Task: estimate the DFT (PBE) result for trigonal IrRe$_2$Ta$_3$ (space group P$\bar{3}$m1) (remark: metallic, and in good metals electrons carry most of the heat).
Answer: Debye average elastic wave velocity (v$_m$) 2.42 km/s, max. P-wave velocity V$_P$ over all directions 4.85 km/s, speed of the slowest acoustic mode in its slowest direction 1.71 km/s, longitudinal acoustic impedance of the polycrystalline aggregate 85.6 MRayl and Cahill–Watson–Pohl κ$_L$,min at room temperature 0.71 W/(m·K)

Task: estimate the DFT (r2SCAN) result for tetragonal GdSbO$_4$ (space group I4$_1$/a).
Answer: Debye average elastic wave velocity (v$_m$) 2.46 km/s, max. P-wave velocity V$_P$ over all directions 6.20 km/s, speed of the slowest acoustic mode in its slowest direction 1.00 km/s, longitudinal acoustic impedance of the polycrystalline aggregate 37.1 MRayl and Cahill–Watson–Pohl κ$_L$,min at room temperature 0.86 W/(m·K)

Q: What does DFT (r2SCAN) give for elpasolite AlNaRb$_2$F$_6$ (space group Fm$\bar{3}$m)?
A: The Debye average elastic wave velocity (v$_m$) is 3.06 km/s, the max. P-wave velocity V$_P$ over all directions is 4.87 km/s, the speed of the slowest acoustic mode in its slowest direction is 2.60 km/s, the longitudinal acoustic impedance of the polycrystalline aggregate is 18.8 MRayl and the Cahill–Watson–Pohl κ$_L$,min at room temperature is 0.89 W/(m·K).

Q: What does DFT (PBE) give for orthorhombic ZnAuLa (space group Pnma) (remark: metallic, and in good metals electrons carry most of the heat)?
A: The Debye average elastic wave velocity (v$_m$) is 1.64 km/s, the max. P-wave velocity V$_P$ over all directions is 3.62 km/s, the speed of the slowest acoustic mode in its slowest direction is 1.26 km/s, the longitudinal acoustic impedance of the polycrystalline aggregate is 29.6 MRayl and the Cahill–Watson–Pohl κ$_L$,min at room temperature is 0.40 W/(m·K).

Q: What does DFT (r2SCAN) give for tetragonal HgTlF$_2$ (space group I4/mmm)?
A: The Debye average elastic wave velocity (v$_m$) is 1.20 km/s, the max. P-wave velocity V$_P$ over all directions is 2.24 km/s, the speed of the slowest acoustic mode in its slowest direction is 0.96 km/s, the longitudinal acoustic impedance of the polycrystalline aggregate is 18.2 MRayl and the Cahill–Watson–Pohl κ$_L$,min at room temperature is 0.31 W/(m·K).

Q: What does DFT (PBEsol) give for hexagonal CdHgLa (space group P6$_3$/mmc) (remark: metallic, and in good metals electrons carry most of the heat)?
A: The Debye average elastic wave velocity (v$_m$) is 1.88 km/s, the max. P-wave velocity V$_P$ over all directions is 3.66 km/s, the speed of the slowest acoustic mode in its slowest direction is 1.46 km/s, the longitudinal acoustic impedance of the polycrystalline aggregate is 31.2 MRayl and the Cahill–Watson–Pohl κ$_L$,min at room temperature is 0.41 W/(m·K).

Q: What does DFT (r2SCAN) give for BiIrSe (space group Pca21)?
A: The Debye average elastic wave velocity (v$_m$) is 2.75 km/s, the max. P-wave velocity V$_P$ over all directions is 4.56 km/s, the speed of the slowest acoustic mode in its slowest direction is 2.30 km/s, the longitudinal acoustic impedance of the polycrystalline aggregate is 53.8 MRayl and the Cahill–Watson–Pohl κ$_L$,min at room temperature is 0.63 W/(m·K).

Task: estimate the r2SCAN+rVV10 result for KInTe2 (space group I4/mcm).
Answer: Debye average elastic wave velocity (v$_m$) 1.84 km/s, max. P-wave velocity V$_P$ over all directions 3.49 km/s, speed of the slowest acoustic mode in its slowest direction 1.49 km/s, longitudinal acoustic impedance of the polycrystalline aggregate 14.2 MRayl and Cahill–Watson–Pohl κ$_L$,min at room temperature 0.32 W/(m·K)

Task: estimate the DFT (r2SCAN) result for tetragonal Zn$_2$Ir$_4$CaGe$_2$ (space group I4/mmm) (remark: metallic, and in good metals electrons carry most of the heat).
Answer: Debye average elastic wave velocity (v$_m$) 2.82 km/s, max. P-wave velocity V$_P$ over all directions 4.74 km/s, speed of the slowest acoustic mode in its slowest direction 2.31 km/s, longitudinal acoustic impedance of the polycrystalline aggregate 58.5 MRayl and Cahill–Watson–Pohl κ$_L$,min at room temperature 0.78 W/(m·K)

Q: What does r2SCAN+rVV10 give for cubic SnAuLa (space group F$\bar{4}$3m)?
A: The Debye average elastic wave velocity (v$_m$) is 2.09 km/s, the max. P-wave velocity V$_P$ over all directions is 3.85 km/s, the speed of the slowest acoustic mode in its slowest direction is 1.72 km/s, the longitudinal acoustic impedance of the polycrystalline aggregate is 33.1 MRayl and the Cahill–Watson–Pohl κ$_L$,min at room temperature is 0.43 W/(m·K).

Task: estimate the DFT (r2SCAN) result for monoclinic AgNO$_3$ (space group P2$_1$/m).
Answer: Debye average elastic wave velocity (v$_m$) 1.09 km/s, max. P-wave velocity V$_P$ over all directions 3.86 km/s, speed of the slowest acoustic mode in its slowest direction 0.31 km/s, longitudinal acoustic impedance of the polycrystalline aggregate 12.4 MRayl and Cahill–Watson–Pohl κ$_L$,min at room temperature 0.50 W/(m·K)

Q: What does DFT (r2SCAN) give for CsRbPa2Se6 (space group Fm-3m)?
A: The Debye average elastic wave velocity (v$_m$) is 2.41 km/s, the max. P-wave velocity V$_P$ over all directions is 4.78 km/s, the speed of the slowest acoustic mode in its slowest direction is 1.76 km/s, the longitudinal acoustic impedance of the polycrystalline aggregate is 23.3 MRayl and the Cahill–Watson–Pohl κ$_L$,min at room temperature is 0.44 W/(m·K).

Task: estimate the DFT (r2SCAN) result for rhombohedral FeCrB$_2$O$_6$ (space group R$\bar{3}$).
Answer: Debye average elastic wave velocity (v$_m$) 5.65 km/s, max. P-wave velocity V$_P$ over all directions 10.28 km/s, speed of the slowest acoustic mode in its slowest direction 4.44 km/s, longitudinal acoustic impedance of the polycrystalline aggregate 38.9 MRayl and Cahill–Watson–Pohl κ$_L$,min at room temperature 1.68 W/(m·K)

Q: What does DFT (r2SCAN) give for cubic SnCa$_2$ (space group Fm$\bar{3}$m)?
A: The Debye average elastic wave velocity (v$_m$) is 3.03 km/s, the max. P-wave velocity V$_P$ over all directions is 4.76 km/s, the speed of the slowest acoustic mode in its slowest direction is 2.60 km/s, the longitudinal acoustic impedance of the polycrystalline aggregate is 14.0 MRayl and the Cahill–Watson–Pohl κ$_L$,min at room temperature is 0.49 W/(m·K).

Task: estimate the DFT (r2SCAN) result for cubic double perovskite TaAlSr$_2$O$_6$.
Answer: Debye average elastic wave velocity (v$_m$) 4.66 km/s, max. P-wave velocity V$_P$ over all directions 7.36 km/s, speed of the slowest acoustic mode in its slowest direction 3.89 km/s, longitudinal acoustic impedance of the polycrystalline aggregate 48.4 MRayl and Cahill–Watson–Pohl κ$_L$,min at room temperature 1.32 W/(m·K)

Q: What does DFT (r2SCAN) give for monoclinic Y$_2$O$_3$?
A: The Debye average elastic wave velocity (v$_m$) is 3.95 km/s, the max. P-wave velocity V$_P$ over all directions is 7.51 km/s, the speed of the slowest acoustic mode in its slowest direction is 2.67 km/s, the longitudinal acoustic impedance of the polycrystalline aggregate is 36.7 MRayl and the Cahill–Watson–Pohl κ$_L$,min at room temperature is 1.12 W/(m·K).

Task: estimate the DFT (r2SCAN) result for hexagonal PbPdY (space group P$\bar{6}$2m) (remark: metallic, and in good metals electrons carry most of the heat).
Answer: Debye average elastic wave velocity (v$_m$) 2.01 km/s, max. P-wave velocity V$_P$ over all directions 3.98 km/s, speed of the slowest acoustic mode in its slowest direction 1.24 km/s, longitudinal acoustic impedance of the polycrystalline aggregate 36.1 MRayl and Cahill–Watson–Pohl κ$_L$,min at room temperature 0.48 W/(m·K)

Task: estimate the DFT (r2SCAN) result for hexagonal AlLiO$_2$ (space group P6$_3$mc).
Answer: Debye average elastic wave velocity (v$_m$) 3.99 km/s, max. P-wave velocity V$_P$ over all directions 11.07 km/s, speed of the slowest acoustic mode in its slowest direction 1.88 km/s, longitudinal acoustic impedance of the polycrystalline aggregate 28.2 MRayl and Cahill–Watson–Pohl κ$_L$,min at room temperature 1.63 W/(m·K)

Q: What does r2SCAN+rVV10 give for orthorhombic TaO$_2$Cl (space group Cmcm)?
A: The Debye average elastic wave velocity (v$_m$) is 2.27 km/s, the max. P-wave velocity V$_P$ over all directions is 8.12 km/s, the speed of the slowest acoustic mode in its slowest direction is 1.38 km/s, the longitudinal acoustic impedance of the polycrystalline aggregate is 28.6 MRayl and the Cahill–Watson–Pohl κ$_L$,min at room temperature is 0.78 W/(m·K).

Task: estimate the DFT (PBE) result for hexagonal TiUPa (space group P6$_3$/mmc) (remark: metallic, and in good metals electrons carry most of the heat).
Answer: Debye average elastic wave velocity (v$_m$) 2.80 km/s, max. P-wave velocity V$_P$ over all directions 4.57 km/s, speed of the slowest acoustic mode in its slowest direction 2.17 km/s, longitudinal acoustic impedance of the polycrystalline aggregate 58.4 MRayl and Cahill–Watson–Pohl κ$_L$,min at room temperature 0.65 W/(m·K)

Q: What does r2SCAN+rVV10 give for orthorhombic Ni$_3$TlRbS$_4$ (space group Fmm2)?
A: The Debye average elastic wave velocity (v$_m$) is 1.64 km/s, the max. P-wave velocity V$_P$ over all directions is 3.99 km/s, the speed of the slowest acoustic mode in its slowest direction is 0.97 km/s, the longitudinal acoustic impedance of the polycrystalline aggregate is 15.4 MRayl and the Cahill–Watson–Pohl κ$_L$,min at room temperature is 0.43 W/(m·K).

Task: estimate the r2SCAN+rVV10 result for monoclinic SnBiAgSe$_3$ (space group C2/m).
Answer: Debye average elastic wave velocity (v$_m$) 1.77 km/s, max. P-wave velocity V$_P$ over all directions 3.60 km/s, speed of the slowest acoustic mode in its slowest direction 1.36 km/s, longitudinal acoustic impedance of the polycrystalline aggregate 24.7 MRayl and Cahill–Watson–Pohl κ$_L$,min at room temperature 0.41 W/(m·K)

Task: estimate the r2SCAN+rVV10 result for Ga2SnTeSe2 (space group P3m1).
Answer: Debye average elastic wave velocity (v$_m$) 1.59 km/s, max. P-wave velocity V$_P$ over all directions 3.97 km/s, speed of the slowest acoustic mode in its slowest direction 1.03 km/s, longitudinal acoustic impedance of the polycrystalline aggregate 14.9 MRayl and Cahill–Watson–Pohl κ$_L$,min at room temperature 0.35 W/(m·K)

Q: What does r2SCAN+rVV10 give for monoclinic CdHg$_4$O$_5$ (space group C2)?
A: The Debye average elastic wave velocity (v$_m$) is 1.51 km/s, the max. P-wave velocity V$_P$ over all directions is 3.32 km/s, the speed of the slowest acoustic mode in its slowest direction is 1.08 km/s, the longitudinal acoustic impedance of the polycrystalline aggregate is 30.0 MRayl and the Cahill–Watson–Pohl κ$_L$,min at room temperature is 0.48 W/(m·K).